Simulation summary

## La₂BaF₈ in C2/m, No. 12
HSE06 results
calculated Eg^dir: 8.35 eV
calculated band gap with SOC: 8.33 eV

## CuZr₄C₂S in P6̄m2, No. 187
r²SCAN results
formation enthalpy: -0.99 eV per atom

## ZnNiFeTi in F4̄3m, No. 216
r²SCAN results
Ti 3d orbital occupancy per atom: 3.1
centroid of the occupied Ti 3d PDOS (EF = 0): -1.95 eV
Fe 3d orbital occupancy per atom: 7.0
centroid of the occupied Fe 3d PDOS (EF = 0): -1.82 eV
Ni 3d orbital occupancy per atom: 8.8
centroid of the occupied Ni 3d PDOS (EF = 0): -2.26 eV

## C₁₀H₁₁NO₂ in P2₁, No. 4
r2SCAN+rVV10 shifted to the HSE06 gap results
refractive index at 589 nm in a direction 16° from the a axis: 1.62
n at 589 nm along the indicatrix axis 34° from the crystallographic c axis: 1.77
real part of the refractive index for E ∥ b at 589 nm: 1.81